Simulation summary

With harmonic transition-state theory on RPBE//rev-vdW-DF2, we obtain for the reaction Ru(chd)(CO)3* → Ru(chd)(CO)2* + CO* on Al-terminated RuAl(100) precovered with 22.3 Ru per nm² (1.61 nm² cell, chd: 1,3-cyclohexadiene) (remark: the barrier may be too high, as the path starts above the reactants' lowest state; the search may have missed a lower arrangement of the layer; may be too fast, as any rise to the separated fragments isn't counted) a log10 of the reaction probability per collision from the gas (300 °C) of 0.0.
With harmonic transition-state theory on rev-vdW-DF2, we obtain for the reaction AlH3(N(CH3)3)* → AlH3* + N(CH3)3* on Al/Rh-terminated RhAl(110) precovered with 15.8 Rh per nm² (supercell area of 1.01 nm²) (remark: this method missed its lab check on clean surfaces' barriers; only an estimate, as no saddle converged; may be too fast, as any rise to the separated fragments isn't counted) a log10 of the reaction probability per collision from the gas (300 °C) of 0.0.
Calculations on Ir(hfac)(CO)2* → Ir(CF3C(O)CC(CF3)O)(CO)2* + H* on Ir(111) with 4.3 C2H5 nm⁻² preadsorbed (1.61 nm² cell, hfac: hexafluoroacetylacetonate) with harmonic transition-state theory on r2SCAN+rVV10//rev-vdW-DF2 (remark: the same calculation in rev-vdW-DF2 missed its lab check on clean surfaces' barriers; the barrier may be too high, as the path starts above the reactants' lowest state; any barrier to entering the layer is left out; may be too fast, as any rise to the separated fragments isn't counted) yield a log10 of the reaction probability per collision from the gas (300 °C, if the layer doesn't block it) of 0.0.
With harmonic transition-state theory on RPBE//rev-vdW-DF2, we obtain for the reaction SiH2I2* → SiHI2* + H* on Si-terminated PtSi(011) (axes b < a < c) precovered with 10.1 F per nm² (1.58 nm² cell) (remark: the layer has a lower arrangement that the search missed; the surface itself rearranges; counts from the reactant's rearranged layer; the top may be too high, as its layer is in a higher form than the reactant's; may include a further rebuilding of the surface; any barrier to entering the layer is left out) a log10 of the reaction probability per collision from the gas (300 °C, if the layer doesn't block it) of -17.2.
Calculations on the reaction MoH2Cp2* → MoH2(Cp)* + (Cp)* on Mo(110) precovered with 10.3 CO per nm² (supercell area of 1.75 nm²) with harmonic transition-state theory on RPBE//rev-vdW-DF2 (remark: the saddle has no imaginary mode on a rigid slab; any barrier to entering the layer is left out; may be too fast, as any rise to the separated fragments isn't counted) yield a log10 of the reaction probability per collision from the gas (300 °C, if the layer doesn't block it) of -31.5.
With harmonic transition-state theory on rev-vdW-DF2, we obtain for the dissociation of adsorbed CH3CH2OH into CH3CH2O* and H* on Ru(0001) carrying 0.6 p-cymene per nm² (1.59 nm² cell, cymene: p-cymene) (remark: this method missed its lab check on clean surfaces' barriers; any barrier to entering the layer is left out) a log10 of the reaction probability per collision from the gas (300 °C, if the layer doesn't block it) of -0.4.
With harmonic transition-state theory on optB88-vdW//rev-vdW-DF2, we obtain for the reaction Rh(C2H4)2(Cp)* → Rh(C2H4)2* + (Cp)* on Rh(111) precovered with 5.1 H per nm² (supercell area of 1.57 nm²) (remark: the same calculation in rev-vdW-DF2 missed its lab check on clean surfaces' barriers; the path may rise further; any barrier to entering the layer is left out; only an estimate, as no saddle converged; may be too fast, as any rise to the separated fragments isn't counted) a log10 of the reaction probability per collision from the gas (300 °C, if the layer doesn't block it) of 0.0.
With harmonic transition-state theory on RPBE//rev-vdW-DF2, we obtain for the reaction SiI3CH3* → CH3* + SiI3* on Si-terminated hexagonal MoSi2(10-11) a log10 of the reaction probability per collision from the gas (300 °C) of -21.0.